First-principles data

We ran GW (G0W0 from PBEsol) on Cs2PdHgBr6 (I4/mmm) (-1% uniaxial strain along [100]) and found that its calculated energy band gap is 2.23 eV.
We ran r2SCAN+D3(BJ) on Mg2Pb (Fm-3m) and found that its calculated energy band gap is 0.30 eV.